With MS2, we obtain for BaAuGe2 [R-3m, no. 166] a D(E) averaged from about 0.2 eV below to about 0.2 eV above EF of 0.334 states/eV per atom and an average Fermi velocity of 6.697 10⁵ m/s. Calculations on Sr2PtAl [Amm2] with HSE06 yield a D(E) averaged from about 0.2 eV below to about 0.2 eV above EF of 0.509 states/eV per atom and an average Fermi velocity of 5.188 10⁵ m/s. With rMS-RPBEl, we obtain for NdCu2Ge2 [I4/mmm] a D(E) averaged from about 0.2 eV below to about 0.2 eV above EF of 0.632 states/eV per atom, a spin polarization ratio near the Fermi energy of 52.78 % and a highest spin magnetic moment among all atomic sites of 2.853 Bohr magnetons. With HISS, we obtain for Nb3Cr [P4/mmm] a D(E) averaged from about 0.2 eV below to about 0.2 eV above EF of 0.797 states/eV per atom and an average Fermi velocity of 5.523 10⁵ m/s. Calculations on PdAg3 [P63/mmc] with HSE06 yield a D(E) averaged from about 0.2 eV below to about 0.2 eV above EF of 0.245 states/eV per atom. With r2SCAN+rVV10, we obtain for Si4CGe3 [P3m1] a D(E) averaged from about 0.2 eV below to about 0.2 eV above EF of 0.104 states/eV per atom. With HSEsol, we obtain for Sc3Sn [P6_3/mmc, no. 194] a D(E) averaged from about 0.2 eV below to about 0.2 eV above EF of 1.180 states/eV per atom. With optB88-vdW, we obtain for Cd4Cu [I4/mmm, no. 139] a D(E) averaged from about 0.2 eV below to about 0.2 eV above EF of 0.350 states/eV per atom.